Calculated properties

compound  space group  case  method  remark  result
Co7GeB16O32  C2, No. 5  -  r2SCAN+U  -  formation energy from the elements -2.23 eV/atom
Ga4Al2O9  C2/m  ion: Cu, by: interstitial, directions: 1  r2SCAN (on a learned potential's structures, which DFT didn't relax again where its forces were small, with any size correction from that potential's own relaxations)  -  E_m (Cu_i, lowest-barrier path) 0.248 eV
Hf5NiSn3(10-12) surface  P6_3/mcm, No. 193  NM calculation  PBEsol  perhaps lowered by a distortion  E_surf 1.73 J/m²
Nb3AlC2  P6_3/mmc, No. 194  -  r2SCAN+rVV10  -  formation energy from the elements -0.66 eV/atom